{"formula": "bare W(110) versus amorphous Si₃N₄ with 4.3 NH₂ and 4.3 NH per nm²", "case": "initial uptake of dicarbonyl(methylcyclopentadienyl)(nitrosyl)molybdenum after the inhibitor acetic acid (100 Pa; a layer with a one-molecule gap in each cell wherever it stays), precursor supplied at 10 Pa", "xc": "transition-state theory on optB88-vdW//r²SCAN+rVV10 (no better than guessing on published processes)", "remark": "r2SCAN+rVV10 missed its lab check on sticking probabilities; first steps on ideal surfaces, not a film's selectivity; one patch of a glass that a learned potential made; the limits are for a further step that takes 1 s or no time; the slab has a lower form; this approach missed its lab check on selectivity; uptake on W(110) is rough", "lower bound on the orders of magnitude by which uptake is faster on W(110) than on Si₃N₄ at 150 °C": -15.5, "lower bound on the orders of magnitude by which uptake is faster on W(110) than on Si₃N₄ at 250 °C": -13.3, "lower bound on the orders of magnitude by which uptake is faster on W(110) than on Si₃N₄ at 350 °C": -11.8, "orders of magnitude by which uptake on W(110) is faster than on Si₃N₄ at 150 °C, upper limit": -9.0, "orders of magnitude by which uptake on W(110) is faster than on Si₃N₄ at 250 °C, upper limit": -8.1, "orders of magnitude by which uptake on W(110) is faster than on Si₃N₄ at 350 °C, upper limit": -7.4}